DFT results

[PBEsol on r2SCAN+rVV10 geometries] NaCl-type SrO with 4 Be substituted for Sr per 16 formula units, one SQS supercell relaxed to zero stress, P1 symmetry, pseudocubic a ≤ b ≤ c (remark: not checked against measurements): mean Born effective charge of Be along a = 1.65 e, mean Born effective charge of Be along b = 1.68 e, mean Born effective charge of Be along c = 1.33 e, mean Born effective charge of Sr along a = 2.39 e, mean Born effective charge of Sr along b = 2.41 e, mean Born effective charge of Sr along c = 2.38 e